Relaxed structures from a DFT study of interstitial Pd in Al7BN8 (Cm)

They can include metastable forms and reference structures, such as a clean host or a free molecule. Learned potentials proposed many of the starting structures, and made any amorphous part.

A periodic cell (Al105B15N120Pd, charge -2), relaxed in r2SCAN with forces of up to 0.14 eV/Å left:
241
Lattice="9.7746 -9.1373 5.2844 -9.7746 -9.1373 -5.2844 4.8652 -9.1373 -10.5552" pbc="T T T"
Al -0.063 -13.757 -13.209
Al 0.062 -22.862 -13.144
N -1.874 -19.909 -13.059
Al 0.039 -19.783 -13.138
Al -4.656 -16.783 -13.139
Pd -1.896 -17.137 -12.93
N 0.811 -21.323 -12.299
N 0.64 -18.235 -12.308
N -4.216 -15.182 -12.293
N 0.945 -15.147 -12.263
Al -2.365 -14.933 -12.343
B -2.611 -18.7 -12.08
N 2.986 -21.329 -10.692
N 3.013 -15.221 -10.666
N 3.134 -24.362 -10.558
Al -0.046 -18.289 -10.587
N 3.126 -18.276 -10.552
Al -4.879 -15.228 -10.589
N -1.754 -15.195 -10.574
Al 0.122 -15.222 -10.573
Al -0.037 -12.184 -10.585
N 3.128 -12.186 -10.558
N -1.931 -12.121 -10.612
Al 0.105 -21.336 -10.543
N -1.946 -18.42 -10.519
N 5.492 -25.897 -9.696
Al 2.497 -22.88 -9.661
N 0.605 -19.784 -9.661
Al 2.482 -19.774 -9.675
N 0.587 -16.782 -9.674
Al 2.475 -16.784 -9.677
N -4.288 -16.744 -9.672
Al -2.406 -16.736 -9.715
N -4.281 -13.726 -9.653
Al -2.398 -13.713 -9.655
N 0.603 -13.678 -9.655
Al 2.481 -13.67 -9.665
N 0.602 -10.687 -9.661
Al 2.474 -10.698 -9.677
N 5.53 -22.832 -9.644
N 5.484 -19.82 -9.64
N 5.497 -16.733 -9.644
N 5.499 -13.73 -9.643
N 5.48 -10.633 -9.627
Al 4.964 -22.822 -7.878
Al 0.068 -19.828 -7.879
Al 4.924 -19.754 -7.866
Al 9.818 -19.822 -7.859
Al 4.933 -16.764 -7.873
Al 0.048 -16.747 -7.896
Al 9.839 -16.75 -7.864
Al -4.813 -13.692 -7.876
Al 0.057 -13.721 -7.886
Al 4.928 -13.738 -7.873
Al 4.885 -10.767 -7.862
Al -4.819 -10.664 -7.862
Al 0.076 -10.646 -7.882
N 3.047 -22.963 -7.822
N 7.904 -19.803 -7.798
N 3.01 -19.663 -7.827
N 3.016 -16.883 -7.835
N -1.867 -16.626 -7.84
N 7.921 -16.618 -7.803
N 7.918 -13.911 -7.797
N -1.858 -13.833 -7.811
N 3.016 -13.597 -7.829
N -6.734 -10.797 -7.821
N 2.989 -10.825 -7.827
N -1.842 -10.523 -7.802
N 3.108 -7.501 -7.805
N 7.832 -22.365 -7.699
N 0.666 -21.332 -7.009
Al 2.507 -21.326 -7
N 10.398 -21.348 -7.017
N 5.637 -21.247 -7.004
B 7.301 -21.178 -7.001
N 0.798 -18.281 -7.047
B 2.438 -18.291 -7.032
N 5.521 -18.252 -6.993
N 10.587 -18.282 -7.022
Al 7.363 -18.224 -6.969
N 5.694 -15.251 -7.026
B 7.353 -15.256 -7.032
N -4.071 -15.233 -7.039
B -2.44 -15.233 -7.029
N 0.639 -15.239 -7.027
Al 2.479 -15.24 -7.019
N 10.431 -15.238 -7.002
N 5.511 -12.257 -6.987
Al 7.349 -12.326 -6.95
B -7.312 -12.169 -7.006
N -4.23 -12.182 -7.005
Al -2.389 -12.177 -7.001
N 0.795 -12.19 -7.038
B 2.427 -12.18 -7.026
N -4.048 -9.144 -7.036
B -2.412 -9.148 -7.009
N 0.687 -9.142 -7.019
Al 2.534 -9.141 -6.996
N 5.555 -9.325 -6.929
N 2.965 -18.287 -5.442
N 12.752 -18.28 -5.411
N -1.92 -15.235 -5.422
N 7.877 -15.249 -5.395
N -6.793 -12.168 -5.411
N 2.958 -12.187 -5.436
N -1.848 -9.17 -5.432
N 2.997 -6.099 -5.411
N 3.127 -21.318 -5.267
Al 5.003 -21.302 -5.257
Al 0.115 -18.285 -5.287
Al 4.866 -18.266 -5.279
Al 9.897 -18.273 -5.263
Al -0.023 -15.237 -5.31
N 3.122 -15.237 -5.302
Al 5.003 -15.241 -5.268
Al 9.777 -15.242 -5.28
Al -4.897 -12.171 -5.287
N -1.766 -12.184 -5.272
Al 0.108 -12.183 -5.283
Al 4.855 -12.217 -5.274
Al 0.036 -9.154 -5.3
N -6.61 -9.113 -5.301
Al -4.728 -9.123 -5.276
Al 0.171 -6.088 -5.28
N 8.017 -18.256 -5.247
N 8 -12.24 -5.228
N 3.092 -9.159 -5.237
Al 4.95 -9.194 -5.201
Al -7.246 -7.476 -4.575
N -4.1 -7.61 -4.471
N 0.611 -19.821 -4.374
Al 2.491 -19.83 -4.381
N 5.481 -19.755 -4.352
Al -2.395 -16.791 -4.388
N 5.5 -16.776 -4.361
Al 7.377 -16.778 -4.354
N 0.597 -16.736 -4.401
Al 2.48 -16.736 -4.423
N 10.414 -16.733 -4.362
Al 12.309 -16.72 -4.359
N -4.284 -13.681 -4.374
Al -2.402 -13.675 -4.39
N 0.591 -13.735 -4.404
Al 2.473 -13.737 -4.429
N 5.496 -13.706 -4.357
N 10.39 -13.74 -4.363
N -4.276 -10.681 -4.363
Al -2.389 -10.687 -4.378
N 0.608 -10.655 -4.362
Al 2.48 -10.655 -4.358
Al -2.275 -7.599 -4.426
N 0.627 -7.644 -4.375
Al 2.502 -7.648 -4.372
N 0.645 -4.543 -4.371
Al 2.518 -4.541 -4.378
Al 7.367 -19.735 -4.343
Al 7.374 -13.724 -4.341
Al 7.342 -10.792 -4.279
N 5.46 -10.741 -4.319
Al -7.271 -10.591 -4.347
N -6.129 -6.188 -3.395
Al -4.552 -7.437 -2.709
Al 0.069 -16.772 -2.615
Al 9.859 -16.768 -2.587
N 3.036 -16.67 -2.628
Al 4.951 -16.731 -2.576
N 3.026 -13.794 -2.63
Al 0.056 -13.686 -2.621
Al 4.947 -13.735 -2.573
Al 9.854 -13.712 -2.582
Al 0.073 -10.68 -2.583
Al 4.94 -10.675 -2.551
Al 0.092 -7.612 -2.594
Al 4.966 -7.632 -2.6
N -1.805 -7.516 -2.551
Al 0.11 -4.578 -2.592
N -1.848 -16.889 -2.547
N 7.94 -16.875 -2.518
N -1.857 -13.579 -2.549
N 7.936 -13.605 -2.511
N -1.843 -10.793 -2.533
N 7.927 -10.833 -2.475
N 3.03 -10.546 -2.509
N 3.053 -7.744 -2.533
N -1.784 -4.681 -2.526
N 3.051 -4.45 -2.53
N 0.773 -15.221 -1.826
B 2.437 -15.182 -1.847
N 10.633 -15.243 -1.754
N 0.666 -18.278 -1.738
Al 2.511 -18.273 -1.742
Al -2.366 -15.236 -1.723
N 5.526 -15.23 -1.687
Al 7.364 -15.236 -1.682
B 12.266 -15.248 -1.739
B -2.429 -12.191 -1.733
N 0.66 -12.194 -1.728
Al 2.503 -12.215 -1.695
N 5.713 -12.195 -1.731
B 7.356 -12.19 -1.694
B 2.461 -9.161 -1.718
Al -2.376 -9.138 -1.727
N 0.833 -9.145 -1.745
N 5.543 -9.143 -1.727
Al 7.384 -9.146 -1.725
N 0.684 -6.099 -1.73
Al 2.521 -6.099 -1.717
B -2.381 -6.011 -1.69
Al -2.404 -3.059 -1.728
N 0.839 -3.041 -1.744
N 2.928 -15.18 -0.442
N 7.895 -12.184 -0.114
N 2.985 -9.149 -0.132
Al 0.014 -18.271 -0.014
Al 0.153 -15.209 -0.025
N 8.086 -15.211 0.008
Al 0.032 -12.202 0.002
N 3.149 -12.215 0.033
Al 5.026 -12.191 0.023
Al 9.783 -12.189 -0.005
Al 0.139 -9.141 0.008
Al 4.883 -9.145 -0.006
N 8.014 -9.142 0.005
Al 0.032 -6.093 -0.01
N 3.143 -6.096 0.014
Al 5.017 -6.094 0.007
Al 0.144 -3.043 0.009
Al 4.803 -15.226 0.099
N 5.566 -13.692 0.9
Al 7.408 -13.741 0.915
Al 2.506 -10.714 0.918
N 5.503 -10.629 0.916
Al 7.383 -10.636 0.904
Al 2.511 -7.593 0.905
N 5.499 -7.641 0.907
Al 2.513 -4.598 0.906
Al 2.596 -13.786 0.971
Al 9.847 -10.653 2.692
N 7.93 -10.542 2.747
B 7.346 -9.144 3.548

A periodic cell (Al105B15N120Pd, charge +2), relaxed in r2SCAN:
241
Lattice="9.7746 -9.1373 5.2844 -9.7746 -9.1373 -5.2844 4.8652 -9.1373 -10.5552" pbc="T T T"
Al 0.023 -22.851 -13.122
Al 0.022 -19.791 -13.122
N -1.914 -19.687 -13.088
N -1.854 -16.865 -13.06
Al 0.058 -16.762 -13.133
Al -4.834 -16.686 -13.126
Al 0.071 -13.693 -13.125
N 0.775 -21.321 -12.286
N 0.623 -18.28 -12.267
N -4.229 -15.199 -12.257
N 0.806 -15.236 -12.29
B -2.438 -18.186 -12.232
Al -2.391 -15.208 -12.246
N 2.988 -15.315 -10.79
N 2.953 -21.32 -10.679
N -1.913 -18.259 -10.66
N -1.891 -12.183 -10.66
N 3.113 -24.34 -10.536
Al 0.071 -21.32 -10.541
Al 4.855 -21.321 -10.53
Al -0.017 -18.27 -10.544
N 3.114 -18.301 -10.536
Al -4.896 -15.212 -10.543
N -1.756 -15.223 -10.517
Al 0.108 -15.242 -10.535
Al 0.001 -12.183 -10.54
N 3.149 -12.183 -10.469
Al 2.497 -13.834 -9.8
Al 2.496 -10.532 -9.8
N 5.575 -13.746 -9.717
N 5.575 -10.62 -9.717
N 5.475 -25.915 -9.615
Al 2.461 -22.859 -9.64
N 5.482 -22.815 -9.616
N 0.573 -19.783 -9.637
Al 2.462 -19.782 -9.64
N 5.483 -19.826 -9.617
N 0.615 -16.773 -9.623
Al 2.495 -16.817 -9.644
N -4.285 -16.717 -9.622
Al -2.405 -16.707 -9.626
N 5.475 -16.727 -9.615
N -4.266 -13.725 -9.624
Al -2.395 -13.727 -9.637
N 0.637 -13.687 -9.614
N 0.636 -10.679 -9.614
N 3.265 -14.198 -8.121
N 3.265 -10.168 -8.122
Al 5.118 -13.906 -7.958
Al 5.118 -10.46 -7.958
Al 0.044 -19.816 -7.855
Al 0.057 -13.786 -7.86
Al -4.815 -13.692 -7.854
Pd 3.146 -12.183 -7.886
Al -4.815 -10.673 -7.854
Al 0.057 -10.58 -7.86
N 3.022 -22.939 -7.799
Al 4.943 -22.837 -7.839
N 7.928 -22.71 -7.778
N 7.928 -19.931 -7.777
Al 4.943 -19.805 -7.839
Al 9.845 -19.812 -7.841
N 3.022 -19.702 -7.799
N 3.028 -17.01 -7.782
Al 0.062 -16.761 -7.848
Al 4.941 -16.818 -7.841
Al 9.832 -16.742 -7.848
N -1.851 -16.621 -7.787
N 7.92 -16.638 -7.775
N -1.826 -13.816 -7.79
N 7.861 -13.816 -7.803
N -6.727 -10.787 -7.802
N -1.826 -10.55 -7.79
N 3.027 -7.357 -7.782
N 5.285 -12.183 -7.076
N 0.637 -21.321 -6.994
Al 2.477 -21.321 -6.97
N 5.713 -21.321 -6.996
B 7.343 -21.321 -6.989
N 10.445 -21.321 -6.963
N 0.803 -18.294 -7.015
B 2.456 -18.324 -7.021
N 5.546 -18.305 -6.972
Al 7.383 -18.295 -6.961
N 10.58 -18.267 -7.005
Al 2.501 -15.403 -6.972
N 5.751 -15.316 -6.966
N -4.056 -15.225 -7.01
B -2.44 -15.246 -6.98
N 0.668 -15.245 -6.969
N 10.398 -15.224 -6.982
B -7.296 -12.183 -7.02
N -4.219 -12.182 -6.995
Al -2.393 -12.183 -6.982
Al 7.331 -12.183 -7.015
N -4.056 -9.139 -7.01
B -2.441 -9.119 -6.979
N 0.667 -9.121 -6.969
N 5.751 -9.051 -6.966
Al 2.5 -8.964 -6.972
B 7.336 -15.317 -6.947
N 0.83 -12.183 -6.865
B 2.092 -12.183 -6.227
N 12.762 -18.188 -5.506
N 2.983 -18.292 -5.382
N -1.918 -15.226 -5.397
N 7.862 -15.244 -5.375
N -6.755 -12.183 -5.43
N -1.919 -9.14 -5.397
N 2.983 -6.073 -5.382
N 3.137 -21.32 -5.253
Al 0.128 -18.284 -5.256
Al 4.878 -18.291 -5.258
Al 9.882 -18.261 -5.25
Al -0.027 -15.248 -5.261
Al 9.758 -15.233 -5.259
Al -4.874 -12.183 -5.283
N 7.933 -12.183 -5.281
N -6.619 -9.113 -5.266
Al -4.754 -9.124 -5.258
Al -0.027 -9.118 -5.261
Al 0.128 -6.082 -5.256
Al 5.012 -21.32 -5.242
N 8.018 -18.28 -5.232
Al 4.998 -15.25 -5.236
N 3.114 -15.23 -5.24
N -1.825 -12.183 -5.226
Al 4.85 -12.183 -5.235
N 3.114 -9.135 -5.24
Al 4.998 -9.115 -5.237
Al -0.022 -12.183 -5.06
N 2.892 -12.183 -5.083
N 0.615 -19.828 -4.363
Al 2.494 -19.838 -4.359
Al 7.379 -19.776 -4.353
Al -2.398 -16.79 -4.375
N 0.618 -16.73 -4.357
Al 12.268 -16.687 -4.359
N 5.461 -13.682 -4.359
Al 7.355 -13.685 -4.36
N 10.347 -13.72 -4.353
N 5.461 -10.683 -4.36
Al 7.356 -10.681 -4.36
Al -7.209 -10.631 -4.419
Al -7.276 -7.647 -4.352
N -4.273 -7.585 -4.353
Al -2.398 -7.576 -4.375
N 0.617 -7.636 -4.357
N 0.615 -4.538 -4.363
Al 2.494 -4.527 -4.359
N 5.508 -19.778 -4.339
Al 2.497 -16.757 -4.347
N 5.489 -16.786 -4.338
Al 7.369 -16.796 -4.341
N 10.388 -16.73 -4.338
N 0.571 -13.751 -4.309
N -4.304 -13.689 -4.345
Al -2.436 -13.695 -4.343
N -4.304 -10.678 -4.345
Al -2.436 -10.67 -4.342
N 0.571 -10.615 -4.309
Al 2.497 -7.608 -4.347
Al 2.437 -13.861 -4.205
Al 2.437 -10.504 -4.205
Al 0.072 -16.757 -2.583
Al 4.956 -16.743 -2.561
Al 9.836 -16.742 -2.563
Al 4.958 -13.722 -2.552
Al 9.818 -13.687 -2.571
Al 4.958 -10.643 -2.553
Al 0.072 -7.608 -2.583
Al 4.956 -7.621 -2.561
Al 0.085 -4.581 -2.59
N -1.849 -16.851 -2.549
N 7.923 -16.881 -2.502
N 3.043 -16.623 -2.507
Al 0.035 -13.708 -2.518
N -1.869 -13.575 -2.512
N 7.9 -13.577 -2.525
N -1.869 -10.791 -2.512
N 7.9 -10.788 -2.525
Al 0.036 -10.658 -2.518
N 3.043 -7.742 -2.508
N -1.848 -7.515 -2.549
N -1.83 -4.688 -2.524
N 3.047 -4.441 -2.518
N 3.038 -13.851 -2.443
N 3.038 -10.514 -2.443
N 0.838 -3.046 -1.758
N 0.674 -18.266 -1.74
Al 2.51 -18.273 -1.705
Al -2.401 -15.223 -1.702
N 0.818 -15.235 -1.711
B 2.458 -15.236 -1.663
N 5.544 -15.232 -1.7
Al 7.383 -15.224 -1.691
N 10.577 -15.209 -1.731
B 12.231 -15.18 -1.737
B -2.45 -12.183 -1.704
N 0.648 -12.183 -1.699
Al 2.49 -12.183 -1.658
N 5.692 -12.182 -1.727
B 7.326 -12.182 -1.714
Al -2.4 -9.143 -1.702
N 0.818 -9.131 -1.711
B 2.458 -9.13 -1.663
N 5.544 -9.133 -1.701
Al 7.384 -9.14 -1.691
B -2.413 -6.149 -1.745
N 0.674 -6.1 -1.74
Al 2.51 -6.092 -1.704
Al -2.357 -3.046 -1.709
N 2.978 -15.232 -0.091
N 7.859 -12.183 -0.126
N 2.978 -9.134 -0.091
Al 0.026 -18.254 -0.032
Al 0.124 -15.222 0.043
Al 4.881 -15.225 0.019
N 8.025 -15.225 0.03
Al 5.015 -12.183 0.041
Al 9.761 -12.183 0.006
Al 0.125 -9.144 0.043
Al 4.881 -9.141 0.018
N 8.025 -9.14 0.03
Al 0.027 -6.112 -0.031
N 3.155 -6.117 0.018
Al 5.02 -6.105 0.026
Al 0.203 -3.046 0.002
N 3.138 -12.183 0.052
Al 2.499 -13.672 0.94
N 5.506 -13.73 0.934
Al 7.387 -13.732 0.918
Al 2.5 -10.695 0.94
N 5.506 -10.636 0.935
Al 7.387 -10.634 0.918
Al 2.499 -7.583 0.932
N 5.501 -7.644 0.931
Al 2.566 -4.599 0.866
Al 9.859 -10.648 2.694
N 7.944 -10.54 2.761
B 7.361 -9.08 3.539

A periodic cell (Al105B15N120Pd, charge +4), relaxed in r2SCAN:
241
Lattice="9.7746 -9.1373 5.2844 -9.7746 -9.1373 -5.2844 4.8652 -9.1373 -10.5552" pbc="T T T"
N -1.858 -19.841 -13.283
Al -4.857 -16.663 -13.154
Al 0.088 -16.73 -13.126
Al 0.072 -13.681 -13.144
N -1.846 -16.781 -13.006
N 0.762 -21.32 -12.315
N 0.622 -18.274 -12.291
N -4.249 -15.185 -12.282
N 0.819 -15.208 -12.285
N -3.966 -18.061 -12.187
Al -2.419 -15.107 -12.244
B -2.476 -17.741 -11.999
N 2.933 -21.32 -10.685
N -1.898 -18.167 -10.658
N 2.975 -15.212 -10.669
N -1.944 -12.183 -10.691
Al 4.848 -21.321 -10.561
Al 0.012 -18.243 -10.559
Al -4.912 -15.216 -10.566
Al 4.86 -15.232 -10.55
Al -0.073 -12.183 -10.575
Al 4.86 -9.134 -10.55
N 3.119 -24.381 -10.541
Al 0.173 -21.32 -10.523
N 3.119 -18.259 -10.541
N -1.786 -15.202 -10.526
Al 0.077 -15.226 -10.547
N 3.212 -12.183 -10.45
Al 2.479 -22.889 -9.651
N 0.59 -19.751 -9.65
Al 2.48 -19.752 -9.651
N -4.29 -13.727 -9.66
Al 2.365 -13.722 -9.697
Al 2.365 -10.645 -9.697
N 5.497 -25.936 -9.622
N 5.473 -22.82 -9.644
N 5.473 -19.821 -9.644
Al 2.479 -16.778 -9.65
N -4.29 -16.704 -9.62
N 0.607 -16.75 -9.643
N 5.497 -16.706 -9.621
Al -2.417 -16.642 -9.566
Al -2.422 -13.716 -9.638
N 0.537 -13.672 -9.649
N 5.571 -13.688 -9.614
N 0.537 -10.694 -9.649
N 5.572 -10.679 -9.615
Pd 4.273 -12.183 -8.548
N 7.916 -13.664 -7.998
Al 4.924 -22.831 -7.871
Al 0.061 -19.798 -7.866
Al 4.924 -19.81 -7.871
Al 9.847 -19.823 -7.86
Al 4.917 -16.841 -7.869
Al 0.077 -16.728 -7.861
Al -4.81 -13.704 -7.892
Al 0.017 -13.722 -7.856
N -6.726 -10.771 -7.867
Al -4.81 -10.662 -7.892
Al 0.017 -10.644 -7.857
N 3.015 -22.976 -7.812
N 7.929 -22.682 -7.81
N 7.929 -19.96 -7.81
N 3.015 -19.666 -7.812
N 3.032 -16.859 -7.813
Al 9.862 -16.773 -7.842
N -1.84 -16.612 -7.773
Al 6.053 -13.908 -7.808
N -1.873 -13.838 -7.798
N 2.84 -13.468 -7.822
N 2.841 -10.898 -7.822
N -1.873 -10.528 -7.798
Al 6.054 -10.458 -7.809
N 3.033 -7.507 -7.814
N 7.929 -16.723 -7.722
B -7.251 -12.183 -7.154
N -4.217 -12.183 -7.056
N 0.642 -21.32 -7.026
Al 2.478 -21.321 -7.006
N 5.695 -21.321 -7.03
B 7.322 -21.321 -7.016
N 10.455 -21.32 -6.963
Al 7.356 -18.397 -6.959
N 0.813 -18.261 -7.031
B 2.433 -18.279 -7
N 5.526 -18.319 -6.997
N 10.593 -18.295 -7.001
N -4.069 -15.234 -7.031
B -2.442 -15.229 -6.991
N 0.681 -15.206 -7.005
Al 2.523 -15.229 -6.979
N 10.396 -15.229 -7.007
Al -2.387 -12.183 -6.995
N 0.692 -12.183 -6.975
N 5.653 -12.183 -6.999
Al 7.669 -12.184 -6.98
N 0.68 -9.16 -7.005
N -4.069 -9.132 -7.031
B -2.442 -9.136 -6.991
Al 2.523 -9.137 -6.979
N 5.808 -15.443 -6.902
B 2.253 -12.183 -6.946
B 7.299 -15.763 -6.715
N -6.736 -12.183 -5.596
N 2.968 -18.261 -5.425
N 12.749 -18.291 -5.384
N 7.876 -15.336 -5.374
N -1.918 -15.232 -5.399
N 2.933 -12.183 -5.415
N -1.918 -9.133 -5.399
N 2.968 -6.105 -5.425
N 3.126 -21.32 -5.289
Al 5 -21.32 -5.276
Al 0.115 -18.267 -5.28
Al 4.863 -18.288 -5.282
Al 9.852 -18.277 -5.263
Al 9.786 -15.26 -5.274
Al -0.014 -15.228 -5.282
N 3.128 -15.217 -5.261
Al -4.808 -12.183 -5.349
N -1.806 -12.183 -5.25
Al 4.833 -12.183 -5.288
N -6.62 -9.1 -5.299
Al -4.73 -9.104 -5.284
Al -0.014 -9.138 -5.282
N 3.129 -9.149 -5.261
Al 0.115 -6.099 -5.28
N 7.988 -18.301 -5.242
Al 4.977 -15.255 -5.199
Al 0.057 -12.183 -5.215
N 8.041 -12.183 -5.235
Al 4.978 -9.112 -5.199
Al -7.07 -10.686 -4.564
N 0.61 -19.816 -4.403
Al 2.49 -19.823 -4.418
N 5.485 -19.776 -4.375
Al 7.352 -19.787 -4.354
Al -2.392 -16.797 -4.37
N 10.381 -16.753 -4.358
N 0.6 -16.728 -4.364
Al 2.477 -16.719 -4.379
Al 12.254 -16.725 -4.365
N 10.364 -13.752 -4.366
N -4.295 -13.69 -4.401
Al -2.401 -13.685 -4.37
N 0.582 -13.733 -4.352
Al 2.457 -13.737 -4.359
N 5.496 -13.678 -4.391
Al 7.373 -13.695 -4.356
N -4.295 -10.676 -4.401
Al -2.401 -10.681 -4.37
N 5.497 -10.688 -4.391
Al 7.374 -10.671 -4.356
N 0.582 -10.633 -4.352
Al 2.457 -10.628 -4.359
Al -7.264 -7.627 -4.369
N -4.285 -7.572 -4.353
Al -2.392 -7.568 -4.37
N 0.6 -7.638 -4.364
Al 2.477 -7.646 -4.379
N 0.61 -4.55 -4.403
Al 2.49 -4.542 -4.418
Al 7.357 -16.861 -4.282
N 5.484 -16.8 -4.335
Al 0.069 -16.767 -2.582
Al 9.851 -16.776 -2.576
Al 4.937 -16.737 -2.567
Al -4.796 -13.726 -2.627
Al 0.054 -13.698 -2.572
Al 4.949 -13.713 -2.588
Al 9.836 -13.705 -2.582
Al 0.054 -10.667 -2.572
Al 4.949 -10.652 -2.587
Al -4.796 -10.64 -2.627
Al 0.069 -7.6 -2.582
Al 4.937 -7.629 -2.567
Al 0.079 -4.602 -2.645
N 3.049 -4.458 -2.583
N -1.854 -16.893 -2.519
N 7.934 -16.891 -2.488
N 3.026 -16.615 -2.537
N 3.032 -13.83 -2.531
N -1.874 -13.581 -2.524
N 7.918 -13.592 -2.534
N -1.874 -10.785 -2.523
N 7.919 -10.773 -2.534
N 3.031 -10.536 -2.531
N 3.026 -7.751 -2.537
N -1.854 -7.473 -2.519
N -1.83 -4.683 -2.517
N 0.87 -3.046 -1.878
N 5.705 -12.183 -1.753
N 0.66 -18.294 -1.706
Al 2.504 -18.259 -1.747
Al -2.389 -15.234 -1.71
N 0.816 -15.236 -1.739
B 2.446 -15.225 -1.728
N 5.538 -15.223 -1.722
Al 7.38 -15.23 -1.697
N 10.587 -15.242 -1.746
B 12.208 -15.224 -1.715
B -2.44 -12.183 -1.729
N 0.642 -12.183 -1.719
Al 2.487 -12.183 -1.711
B 7.329 -12.183 -1.731
Al -2.389 -9.131 -1.709
N 0.816 -9.13 -1.739
B 2.446 -9.141 -1.728
N 5.539 -9.142 -1.722
Al 7.38 -9.136 -1.697
B -2.425 -6.086 -1.733
N 0.66 -6.072 -1.706
Al 2.503 -6.107 -1.747
Al -2.353 -3.045 -1.726
Al 0.33 -3.046 -0.175
N 2.98 -15.224 -0.118
N 7.864 -12.183 -0.14
N 2.98 -9.142 -0.118
Al 0.136 -15.234 0.015
Al 4.881 -15.211 -0.002
N 8.016 -15.222 0.025
N 3.138 -12.183 0.008
Al 5.014 -12.183 0.009
Al 9.761 -12.183 -0.027
Al 4.881 -9.155 -0.003
Al 0.136 -9.133 0.015
N 8.016 -9.144 0.025
N 3.155 -6.129 -0.015
Al 5.045 -6.124 0
Al 2.704 -4.543 0.72
Al 2.492 -13.663 0.9
N 5.506 -13.721 0.922
Al 7.383 -13.727 0.899
Al 2.492 -10.704 0.9
N 5.506 -10.645 0.922
Al 7.383 -10.639 0.898
N 5.489 -7.656 0.931
Al 2.511 -7.602 0.916
Al 9.854 -10.627 2.64
N 7.945 -10.545 2.767
B 7.35 -9.142 3.551
